DFT results

Within r²SCAN, Ni5CuZn4 (P4/mmm) is found to have a mean Bader basin volume (Ni) of 11.8 Å³, a mean Bader basin volume (Cu) of 11.0 Å³ and a mean Bader basin volume (Zn) of 11.0 Å³. Within r²SCAN, Mg3Au2Ga4 (C2/m) is found to have a mean Bader basin volume (Mg) of 6.5 Å³, a mean Bader basin volume (Au) of 31.2 Å³ and a mean Bader basin volume (Ga) of 20.9 Å³. In2SiF8 (C2/m) was studied in r²SCAN+rVV10, where its mean Bader basin volume (In) equals 16.0 Å³, its mean Bader basin volume (Si) equals 2.3 Å³ and its mean Bader basin volume (F) equals 14.7 Å³. V2GaAl2 (C2/c) was studied in r²SCAN, where its mean Bader basin volume (V) equals 13.2 Å³, its mean Bader basin volume (Ga) equals 18.4 Å³ and its mean Bader basin volume (Al) equals 14.3 Å³. Within r²SCAN, Hf3Pd4As4 (Pm) is found to have a mean Bader basin volume (Hf) of 13.8 Å³, a mean Bader basin volume (Pd) of 18.1 Å³ and a mean Bader basin volume (As) of 20.9 Å³. Within r²SCAN, Pd8Pt2Bi (C2/m) is found to have a mean Bader basin volume (Pd) of 15.2 Å³, a mean Bader basin volume (Pt) of 17.0 Å³ and a mean Bader basin volume (Bi) of 17.6 Å³. BaIrSbO6 (P312) was studied in r²SCAN, where its mean Bader basin volume (Ba) equals 26.1 Å³, its mean Bader basin volume (Ir) equals 11.7 Å³, its mean Bader basin volume (Sb) equals 9.4 Å³ and its mean Bader basin volume (O) equals 15.4 Å³. Ni2Be4Si (P6_3mc) was studied in r²SCAN, where its mean Bader basin volume (Ni) equals 15.8 Å³, its mean Bader basin volume (Be) equals 2.1 Å³ and its mean Bader basin volume (Si) equals 14.5 Å³. BaAlF6 (R-3m) was studied in r²SCAN, where its mean Bader basin volume (Ba) equals 22.5 Å³, its mean Bader basin volume (Al) equals 3.0 Å³ and its mean Bader basin volume (F) equals 13.8 Å³. Within r²SCAN, Zr2TiGa (P4/mmm) is found to have a mean Bader basin volume (Zr) of 19.0 Å³, a mean Bader basin volume (Ti) of 15.8 Å³ and a mean Bader basin volume (Ga) of 24.4 Å³. Mg15Zn (P-6m2) was studied in r²SCAN, where its mean Bader basin volume (Mg) equals 14.4 Å³ and its mean Bader basin volume (Zn) equals 42.1 Å³. Within r²SCAN+rVV10, KCdAsBr6 (P312) is found to have a mean Bader basin volume (K) of 22.0 Å³, a mean Bader basin volume (Cd) of 16.9 Å³, a mean Bader basin volume (As) of 15.9 Å³ and a mean Bader basin volume (Br) of 39.1 Å³. Tl3In(AsO4)2 (C2/m) was studied in r²SCAN, where its mean Bader basin volume (Tl) equals 27.1 Å³, its mean Bader basin volume (In) equals 11.7 Å³, its mean Bader basin volume (As) equals 7.6 Å³ and its mean Bader basin volume (O) equals 15.0 Å³. NiTiWO6 (P-31c) was studied in r²SCAN+U, where its mean Bader basin volume (Ni) equals 9.3 Å³, its mean Bader basin volume (Ti) equals 6.7 Å³, its mean Bader basin volume (W) equals 8.5 Å³ and its mean Bader basin volume (O) equals 12.0 Å³. Within r²SCAN+rVV10, Sr2MgBiSb (Cmc2_1) is found to have a mean Bader basin volume (Sr) of 22.2 Å³, a mean Bader basin volume (Mg) of 8.5 Å³, a mean Bader basin volume (Bi) of 57.6 Å³ and a mean Bader basin volume (Sb) of 62.6 Å³. Within r²SCAN+rVV10, Hg2TeSe (R3m) is found to have a mean Bader basin volume (Hg) of 28.7 Å³, a mean Bader basin volume (Te) of 38.0 Å³ and a mean Bader basin volume (Se) of 31.9 Å³. Within r²SCAN+rVV10, LiUSn2S5 (Cmc21) is found to have a mean Bader basin volume (Li) of 3.7 Å³, a mean Bader basin volume (U) of 18.4 Å³, a mean Bader basin volume (Sn) of 24.5 Å³ and a mean Bader basin volume (S) of 29.3 Å³. ScTi5Pd6 (Immm) was studied in r²SCAN, where its mean Bader basin volume (Sc) equals 10.1 Å³, its mean Bader basin volume (Ti) equals 11.1 Å³ and its mean Bader basin volume (Pd) equals 20.8 Å³. Within r²SCAN+U, CsGeVF6 (P1) is found to have a mean Bader basin volume (Cs) of 36.5 Å³, a mean Bader basin volume (Ge) of 19.8 Å³, a mean Bader basin volume (V) of 8.2 Å³ and a mean Bader basin volume (F) of 16.1 Å³. Ni6GeAs (P4/mmm) was studied in r²SCAN, where its mean Bader basin volume (Ni) equals 10.4 Å³, its mean Bader basin volume (Ge) equals 12.4 Å³ and its mean Bader basin volume (As) equals 13.8 Å³. LaAlSn (P-6m2) was studied in r²SCAN, where its mean Bader basin volume (La) equals 25.2 Å³, its mean Bader basin volume (Al) equals 17.6 Å³ and its mean Bader basin volume (Sn) equals 37.6 Å³. Within r²SCAN, HfNb2Mn (Immm) is found to have a mean Bader basin volume (Hf) of 15.3 Å³, a mean Bader basin volume (Nb) of 17.7 Å³ and a mean Bader basin volume (Mn) of 16.9 Å³. Ti3Ni12Sb (P4/mmm) was studied in r²SCAN, where its mean Bader basin volume (Ti) equals 8.9 Å³, its mean Bader basin volume (Ni) equals 12.0 Å³ and its mean Bader basin volume (Sb) equals 16.1 Å³. Ag2SnTeSe2 (Cmc21) was studied in r²SCAN+rVV10, where its mean Bader basin volume (Ag) equals 24.3 Å³, its mean Bader basin volume (Sn) equals 23.7 Å³, its mean Bader basin volume (Te) equals 39.5 Å³ and its mean Bader basin volume (Se) equals 31.6 Å³. A-site-ordered perovskite LaMn3Cr4O12 was studied in r²SCAN+U, where its mean Bader basin volume (La) equals 15.9 Å³, its mean Bader basin volume (Mn) equals 8.8 Å³, its mean Bader basin volume (Cr) equals 7.4 Å³ and its mean Bader basin volume (O) equals 10.9 Å³. Within r²SCAN+rVV10, FrHS3 (P2_1) is found to have a mean Bader basin volume (Fr) of 41.9 Å³, a mean Bader basin volume (H) of 4.7 Å³ and a mean Bader basin volume (S) of 30.4 Å³. CaMn6P4 (P-6m2) was studied in r²SCAN, where its mean Bader basin volume (Ca) equals 12.0 Å³, its mean Bader basin volume (Mn) equals 11.6 Å³ and its mean Bader basin volume (P) equals 19.8 Å³. LiSc2Ir (Fm-3m) was studied in r²SCAN, where its mean Bader basin volume (Li) equals 3.5 Å³, its mean Bader basin volume (Sc) equals 12.3 Å³ and its mean Bader basin volume (Ir) equals 41.2 Å³. Y2Pt9Cu (P4/mmm) was studied in r²SCAN, where its mean Bader basin volume (Y) equals 12.0 Å³, its mean Bader basin volume (Pt) equals 17.9 Å³ and its mean Bader basin volume (Cu) equals 10.2 Å³. Within r²SCAN, LaNiIn (C2/m) is found to have a mean Bader basin volume (La) of 23.8 Å³, a mean Bader basin volume (Ni) of 18.2 Å³ and a mean Bader basin volume (In) of 26.6 Å³. Within r²SCAN, Sr2IrCuGa4 (Amm2) is found to have a mean Bader basin volume (Sr) of 19.7 Å³, a mean Bader basin volume (Ir) of 25.9 Å³, a mean Bader basin volume (Cu) of 17.8 Å³ and a mean Bader basin volume (Ga) of 21.3 Å³. Ca2Au5Ga4 (Fmmm) was studied in r²SCAN, where its mean Bader basin volume (Ca) equals 15.3 Å³, its mean Bader basin volume (Au) equals 25.9 Å³ and its mean Bader basin volume (Ga) equals 16.9 Å³.